With MS1, we obtain for tetragonal AgIn5 [I4/mcm] (remark: doubtful: it includes the strain energy of another functional's geometry) an E_form of -0.01 eV per atom.

Calculations on Zr8NiPdGa2 [P422] with HSE06 hybrid DFT yield an E_form of -0.44 eV per atom.

Calculations on PdAu3Sb6 [P3m1] with DFT (PBEsol) yield an E_form of -0.08 eV per atom.

Calculations on KBaBi [F-43m] with DFT-LDA yield an E_form of -0.72 eV per atom.

With DFT (PBEsol), we obtain for monoclinic Cu2In3Sn2 [C2/m] an E_form of 0.05 eV per atom.

With WC, we obtain for Zn5STe4 [Imm2] (remark: doubtful: it includes the strain energy of another functional's geometry) an E_form of -0.46 eV per atom.

With HSE06 hybrid DFT, we obtain for Ag2CdGeSe2Te2 [Fmm2] (remark: doubtful: it includes the strain energy of another functional's geometry) an E_form of -0.32 eV per atom.

With r2SCAN+SOC, we obtain for orthorhombic Hf2Zn3Si [Fmmm] (remark: doubtful: it includes the strain energy of another functional's geometry) an E_form of -0.39 eV per atom.

Calculations on BiVF6 [Fm-3m] with r2SCAN meta-GGA yield an E_form of -2.85 eV per atom.

In the lab, PbSe (Fm-3m) shows a formation enthalpy of -102.9 kJ/mol (298 K). Calculations on B2 PbSe with rSCAN yield an E_form of -0.42 eV per atom.

Calculations on monoclinic Pb2Sn3O8 [C2/m] with revTPSS yield an E_form of -1.61 eV per atom.

Calculations on monoclinic AgIr2Cu21 [P2/m] with DFT (PBEsol) yield an E_form of 0.07 eV per atom.

Calculations on orthorhombic LaAuSnS3 [Cmcm] with PET-OMat-S (machine-learned potential) yield an E_form of -1.04 eV per atom.

Calculations on HfMo2TiO8 [P2/m] with DFT (PBEsol) yield an E_form of -2.57 eV per atom.

With HSE06 hybrid DFT, we obtain for Sr2MnZnO2SeS [P3m1] an E_form of -2.00 eV per atom.

With r2SCAN meta-GGA, we obtain for trigonal RbLiAgF6 [P-31c] an E_form of -1.96 eV per atom.

Calculations on cubic ordered V3Sn0.5Si0.5 [Pm-3] with RPA@PBEsol (remark: doubtful: it includes the strain energy of another functional's geometry) yield an E_form of -0.29 eV per atom.

Calculations on trigonal PdAu2In2 [P-3m1] with PET-OMat-S (machine-learned potential) yield an E_form of -0.24 eV per atom.

With TM, we obtain for monoclinic TaTiNbMo3 [P21/m] (remark: doubtful: it includes the strain energy of another functional's geometry) an E_form of -0.08 eV per atom.

With r2SCAN meta-GGA, we obtain for tetragonal Zr3Au2In [P4/mmm] an E_form of -0.51 eV per atom.

With rSCAN, we obtain for rhombohedral Pb4SnSe2Te3 [R3m] (remark: doubtful: it includes the strain energy of another functional's geometry) an E_form of -0.51 eV per atom.

With optB86b-vdW, we obtain for orthorhombic CuZn2AlTe4 [Ama2] (remark: doubtful: it includes the strain energy of another functional's geometry) an E_form of -0.35 eV per atom.

With optB88-vdW, we obtain for tetragonal La2Sb2O4I3Br [I4mm] an E_form of -2.20 eV per atom.

With SevenNet-l3i5 (machine-learned potential), we obtain for HgBH5 [C2/c] an E_form of 0.16 eV per atom.

Calculations on triclinic CoPtAl2 [P1] with SevenNet-l3i5 (machine-learned potential) yield an E_form of -0.80 eV per atom.

Calculations on hexagonal HfTe2 [P63/mmc] with HSE06+D3(BJ) yield an E_form of -0.84 eV per atom.

In experiments on NaAlSiO4 (nepheline, P63), the formation enthalpy is -2110.3 kJ/mol (single crystal). With DFT (PBEsol), we obtain for monoclinic NaAlSiO4 [C2] an E_form of -2.77 eV per atom.

With AM05, we obtain for orthorhombic Ca4Cu3Zn [Pmm2] an E_form of -0.02 eV per atom.

Calculations on ScVNO [P4/mmm] with DFT (PBEsol) yield an E_form of -2.03 eV per atom.

Calculations on CrAu5 [Pm] with HSE06 hybrid DFT yield an E_form of -0.06 eV per atom.

Calculations on tetragonal Fe5NiSi2 [P-4m2] with DFT (PBEsol) yield an E_form of -0.39 eV per atom.

With PET-OMat-S (machine-learned potential), we obtain for monoclinic SnWSe4 [C2/m] (remark: doubtful: it includes the strain energy of another functional's geometry) an E_form of -0.26 eV per atom.